First-principles data

Task: estimate the DFT (LDA) result for Tl₂AlGaSe₂Te₂ in R3m, no. 160 (1/1 superlattice).
Answer: density of states N(E) averaged over approximately E_F ± 0.4 eV 0.163 states/eV per atom

Task: estimate the DFT-PBE result for ZrTiCl₂F₂ in P3̄m1, no. 164 (2/2 superlattice).
Answer: density of states N(E) averaged over approximately E_F ± 0.4 eV 0.753 states/eV per atom, DOS spin polarization near E_F 33.76 % and maximum local spin moment 0.894 μ_B